DFT results

compound & space group & system & theory & work function [eV] & experiment \\
\hline
Zr & Fm-3m & (110) surface, 14.2 Å film & r2SCAN+rVV10 & 3.28 & Zr (P63/mmc): work function 4 eV (polycrystal, preferred literature value) \\
SnMg₇(100) surface & I4/mmm & 8.9 Å film & r²SCAN & 3.76 & - \\
Pd₄BaGe₄(001) surface & I4/m & 7.2 Å film & WC & 4.12 & - \\
MgHfBi & P4/nmm & (100) surface, 4.3 Å film & HSE & 3.75 & - \\
Zn₂AuPt₃(110) surface & P4/mmm & 10.1 Å film & GGA-PBEsol & 5.11 & - \\
AgCoY₂(110) surface & P4/mmm & 4.7 Å film & GGA-PBEsol & 2.89 & - \\
PoGa2Se4 & I4/m & (100) surface, 3.8 Å film & DFT-LDA & 6.05 & - \\
In₂Se(001) surface & Cmcm & 9.0 Å film & r²SCAN & 3.95 & - \\